formula & case & functional & remark & result \\
\hline
vitreous As$_2$Se$_3$ & one He atom & transition-state theory on PBE0-D3(BJ) on r2SCAN+rVV10 geometries & not checked against measurements; a learned potential made the glass; uncertain by an order of magnitude or more; a real film may be far more permeable; in some cells a lower path may be missing, or the top is approximate, as no saddle converged & median log10 gas permeability over 5 cells (mol·m⁻¹·s⁻¹·Pa⁻¹, dilute limit, 25 °C) -20.7; median log10 gas permeability over 5 cells (mol·m⁻¹·s⁻¹·Pa⁻¹, dilute limit, 200 °C) -17.9; median log10 gas permeability over 5 cells (mol·m⁻¹·s⁻¹·Pa⁻¹, dilute limit, 400 °C) -16.5 \\
vitreous La$_2$Si$_2$O$_7$ & one triplet O2 molecule & transition-state theory on r2SCAN on r2SCAN+rVV10 geometries & not checked against measurements; a learned potential made the glass; the search can miss sites where the gas takes an electron or reacts; uncertain by an order of magnitude or more; a real film may be far more permeable; in some cells one of the path's saddles is unconfirmed, so the barrier may be too low, or a lower path may be missing, or the barrier is only a lower bound for its path & median log10 gas permeability over 5 cells (mol·m⁻¹·s⁻¹·Pa⁻¹, dilute limit, 25 °C) -52.0; median log10 gas permeability over 5 cells (mol·m⁻¹·s⁻¹·Pa⁻¹, dilute limit, 200 °C) -38.6; median log10 gas permeability over 5 cells (mol·m⁻¹·s⁻¹·Pa⁻¹, dilute limit, 400 °C) -31.8; median log10 gas permeability over 5 cells (mol·m⁻¹·s⁻¹·Pa⁻¹, dilute limit, 900 °C) -24.8 \\
vitreous WO$_3$ & one Ar atom & transition-state theory on r2SCAN+rVV10 & not checked against measurements; a learned potential made the glass; its cells are open ones, with large voids; may hold only below about 10^5 Pa; uncertain by an order of magnitude or more; a real film may be far more permeable; in some cells one of the path's saddles is unconfirmed, so the barrier may be too low, or a lower path may be missing, or the top is approximate, as no saddle converged & median log10 gas permeability over 3 cells (mol·m⁻¹·s⁻¹·Pa⁻¹, dilute limit, 25 °C) -11.6 \\
standard-density a-SiO$_2$ network prepared by the bond-switch technique & one NO molecule & transition-state theory on r2SCAN on r2SCAN+rVV10 geometries & not checked against measurements; the glass is a bond-switching model; the search can miss sites where the gas takes an electron or reacts; uncertain by an order of magnitude or more; a real film may be far more permeable; in some cells one of the path's saddles is unconfirmed, so the barrier may be too low & median log10 gas permeability over 5 cells (mol·m⁻¹·s⁻¹·Pa⁻¹, dilute limit, 25 °C) -27.3; median log10 gas permeability over 5 cells (mol·m⁻¹·s⁻¹·Pa⁻¹, dilute limit, 200 °C) -23.0; median log10 gas permeability over 5 cells (mol·m⁻¹·s⁻¹·Pa⁻¹, dilute limit, 400 °C) -20.7; median log10 gas permeability over 5 cells (mol·m⁻¹·s⁻¹·Pa⁻¹, dilute limit, 900 °C) -18.3 \\
vitreous GeSe$_2$ & one N2 molecule & transition-state theory on rev-vdW-DF2 on r2SCAN+rVV10 geometries & not checked against measurements; a learned potential made the glass; uncertain by an order of magnitude or more; a real film may be far more permeable; in some cells the top is approximate, as no saddle converged & median log10 gas permeability over 5 cells (mol·m⁻¹·s⁻¹·Pa⁻¹, dilute limit, 25 °C) -26.9; median log10 gas permeability over 5 cells (mol·m⁻¹·s⁻¹·Pa⁻¹, dilute limit, 200 °C) -22.3; median log10 gas permeability over 5 cells (mol·m⁻¹·s⁻¹·Pa⁻¹, dilute limit, 400 °C) -19.9 \\
vitreous Y$_2$O$_3$ & one Ar atom, at one cell's bottleneck, in a ring of 5 Y and 5 O atoms, centred 1.61 Å from the nearest atom of the undisturbed glass, closest contact Ar to O 2.66 Å & transition-state theory on r2SCAN+rVV10 & not checked against measurements; a learned potential made the glass; bonds of the glass change; one of the path's saddles is unconfirmed, so the barrier may be too low; a lower path may be missing; uncertain by an order of magnitude or more; a real film may be far more permeable & log10 of that cell's dilute-gas permeability in mol/(m s Pa) at 25 °C -76.6; log10 of that cell's dilute-gas permeability in mol/(m s Pa) at 200 °C -53.6; log10 of that cell's dilute-gas permeability in mol/(m s Pa) at 400 °C -41.9 \\
borophosphosilicate glass with three B and two P to 14 Si (modelled as Si28B6P4O75) & one N2 molecule, at one cell's bottleneck, in a ring of 5 Si, 3 B, 2 P and 10 O atoms, centred 1.99 Å from the nearest atom of the undisturbed glass, closest contact N to B 2.56 Å & transition-state theory on r2SCAN+rVV10 & not checked against measurements; the glass is a bond-switching model; uncertain by an order of magnitude or more; a real film may be far more permeable & log10 of that cell's dilute-gas permeability in mol/(m s Pa) at 25 °C -31.4; log10 of that cell's dilute-gas permeability in mol/(m s Pa) at 200 °C -25.3; log10 of that cell's dilute-gas permeability in mol/(m s Pa) at 400 °C -22.1; log10 of that cell's dilute-gas permeability in mol/(m s Pa) at 900 °C -18.8 \\
vitreous Y$_2$Si$_2$O$_7$ & one H2O molecule, diffusion bottleneck in a single cell, its center 1.81 Å from the closest atom of the guest-free glass, closest contact d(H–O) = 1.35 Å & transition-state theory on r2SCAN+rVV10 & not checked against measurements; a learned potential made the glass; bonds of the glass change; may hold only below about 10^-6 Pa; for the intact gas, which may also react with the glass; the gas reacts beyond the saddle; a lower path may be missing; uncertain by an order of magnitude or more; a real film may be far more permeable & log10 of that cell's dilute-gas permeability in mol/(m s Pa) at 25 °C -46.1 \\